Task: estimate the PBEsol result for LiZn2GaCd [I-4m2].
Answer: N(E) within ~0.2 eV of EF 0.424 states/eV per atom

Task: estimate the LDA result for WTa2S5Te [P3m1].
Answer: N(E) within ~0.2 eV of EF 0.715 states/eV per atom

Task: estimate the r2SCAN-L result for AuPt2 [P-3m1] (on the lattice of IrPt2).
Answer: N(E) within ~0.2 eV of EF 1.200 states/eV per atom and average vF 4.002 10⁵ m/s

Q: What does optB88-vdW give for Mg4IrCuSn2 [P-6m2]?
A: The N(E) within ~0.2 eV of EF is 0.272 states/eV per atom.

Q: What does r2SCAN give for ZrIr2Zn [P4/mmm]?
A: The N(E) within ~0.2 eV of EF is 0.216 states/eV per atom and the average vF is 5.996 10⁵ m/s.

Task: estimate the r2SCAN+rVV10 result for Ni2Co3Pd [P-6m2] (-1% (11-20) biaxial strain).
Answer: N(E) within ~0.2 eV of EF 0.909 states/eV per atom, spin polarisation near the Fermi level -69.50 %, largest atomic spin magnetic moment 2.027 μ_B, E(ε) − E(0) 2.288 meV/atom and avg. in-plane stress (+ = tension) -3.321 GPa

Q: What does r2SCAN give for CuSc2O [R3m]?
A: The N(E) within ~0.2 eV of EF is 0.666 states/eV per atom and the average vF is 2.338 10⁵ m/s.

Task: estimate the v2-sregTM result for ordered BaSn0.5Ge0.5 [Amm2].
Answer: N(E) within ~0.2 eV of EF 0.391 states/eV per atom and average vF 2.870 10⁵ m/s